Compound, Symmetry, Theory, Result
lanthanum nickel plutonium oxide LaNiPuO6, "P-31c, no. 163", r2SCAN+U, separation of the two highest valence bands in the VBM spin channel 0.11 eV
clinopyroxene CaFeGe2O6, -, r2SCAN+U, separation of the two highest valence bands in the VBM spin channel 0.03 eV
cesium lithium uranium chloride CsLiUCl6, "P312, no. 149", r2SCAN+U, separation of the two highest valence bands in the VBM spin channel 0.00 eV; energy spacing ΔE between the α- and β-spin valence-band tops 1.53 eV
NaTl2VCl6, C2/m, r2SCAN+U+rVV10, separation of the two highest valence bands in the VBM spin channel 0.09 eV
Yb2Si2O7, C2/m, r²SCAN, separation of the two highest valence bands in the VBM spin channel 0.00 eV
Rb2Eu(CO3)2, "R-3m, no. 166", r²SCAN, separation of the two highest valence bands in the VBM spin channel 0.00 eV
orthorhombic GdInO3, -, r²SCAN, separation of the two highest valence bands in the VBM spin channel 0.05 eV
manganese scandium zirconium sulfide MnSc2ZrS6, "R3, no. 146", r²SCAN, separation of the two highest valence bands in the VBM spin channel 0.02 eV
rubidium erbium protactinium telluride Rb2Er2PaTe6, "C2/m, no. 12", r2SCAN+rVV10, separation of the two highest valence bands in the VBM spin channel 0.96 eV; energy spacing ΔE between the α- and β-spin valence-band tops 0.84 eV
Sr2FeO3Br, P4/nmm, r2SCAN+U+rVV10, separation of the two highest valence bands in the VBM spin channel 0.00 eV
barium manganese selenide BaMnSe2, "P2_1/c, no. 14", r2SCAN+rVV10, separation of the two highest valence bands in the VBM spin channel 0.04 eV
sodium gallium chromium fluoride Na2GaCrF8, "Cmmm, no. 65", r2SCAN+U, separation of the two highest valence bands in the VBM spin channel 0.00 eV; energy spacing ΔE between the α- and β-spin valence-band tops 1.96 eV
rubidium palladium ruthenium oxide RbPdRu2O8, "C2/m, no. 12", r²SCAN, separation of the two highest valence bands in the VBM spin channel 0.12 eV
gadolinium sulfide GdS2, "P2_1/c, no. 14", r²SCAN, separation of the two highest valence bands in the VBM spin channel 0.00 eV
cesium rhodium fluoride CsRhF6, "R-3, no. 148", r²SCAN, separation of the two highest valence bands in the VBM spin channel 0.52 eV
BaErFe4O7, C2, r2SCAN+U, separation of the two highest valence bands in the VBM spin channel 0.09 eV
rutile-type VF2, -, r2SCAN+U, separation of the two highest valence bands in the VBM spin channel 0.19 eV
Mo5O12F3, "P1, no. 1", r2SCAN+U, separation of the two highest valence bands in the VBM spin channel 0.21 eV
calcium silver cobalt fluoride CaAgCoF6, "Cc, no. 9", r2SCAN+U, separation of the two highest valence bands in the VBM spin channel 0.01 eV
Li2Co(SO4)2, P21/c, r2SCAN+U, separation of the two highest valence bands in the VBM spin channel 0.04 eV
barium copper iridium oxide Ba2CuIrO6, "I4/m, no. 87", r²SCAN, separation of the two highest valence bands in the VBM spin channel 0.04 eV
lithium cobalt oxide LiCo2O4, "P2/m, no. 10", r2SCAN+U, separation of the two highest valence bands in the VBM spin channel 0.30 eV
lithium iron gallium oxide Li4Fe3GaO8, "R-3m, no. 166", r2SCAN+U, separation of the two highest valence bands in the VBM spin channel 0.00 eV
Cs3Tl3CuBr8, C2/m, r2SCAN+rVV10, separation of the two highest valence bands in the VBM spin channel 0.01 eV